{"compound": "In5AlP3As3", "space_group": "P3m1", "method": "LDA", "remark": "doubtful: the gap is so narrow that the bands may be crossed or inverted", "computed electronic band gap [eV]": 0.12}
{"compound": "Ba2CuO3", "space_group": "Immm", "system": "(001) plane strained biaxially by +1.5%, remaining dimensions unchanged", "method": "HSE06", "computed electronic band gap [eV]": 0.00}
{"compound": "Fe2Sb2O7", "space_group": "C2/m", "system": "at the lattice parameters of Fe2As2O7", "method": "HSE12s", "remark": "doubtful: it relaxed to a cell whose proportions differ from the given one's by over 8%", "net spin moment [μB per atom]": 0.73}
{"compound": "cubic CaZrF6", "space_group": "Fm-3m", "system": "+0.8% biaxial strain in the (001) plane", "method": "DD-RSH-CAM", "computed electronic band gap [eV]": 14.37}
{"compound": "SrAl2Si2O8", "space_group": "P-3", "system": "at the lattice parameters of BaAl2Si2O8", "method": "DD-r2SCANH", "computed smallest valence-to-conduction band gap at the same k-point [eV]": 8.887}
{"compound": "Pt2GeSi", "space_group": "Pmn21", "method": "PET-OMat-S (machine-learned potential)", "heat of formation [eV atom⁻¹]": -0.56}
{"compound": "Ga2AlB3N2P4", "space_group": "Cm", "method": "r²SCAN", "lowest zone-centre optic mode frequency (negative when imaginary) [cm⁻¹]": 99.80}
{"compound": "CsNaO2Cl", "space_group": "Cm", "method": "LAK", "remark": "doubtful: it includes the strain energy of another functional's geometry", "heat of formation [eV atom⁻¹]": -1.33}
{"compound": "Cs2LiIrO6", "space_group": "Fm-3m", "method": "PBEsol", "remark": "doubtful", "orientationally averaged effective hole mass (harmonic average) [m0]": 6.185}
{"compound": "In2Ga2As3Sb", "space_group": "Amm2", "method": "HSE06", "lowest zone-centre optic mode frequency (negative when imaginary) [cm⁻¹]": 39.32}
{"compound": "Pd2PtSe6", "space_group": "R-3", "method": "LDA", "remark": "doubtful: it includes the strain energy of another functional's geometry", "heat of formation [eV atom⁻¹]": -0.35}
{"compound": "Ge7S3Se4", "space_group": "R3m", "method": "LDA", "heat of formation [eV atom⁻¹]": -0.27}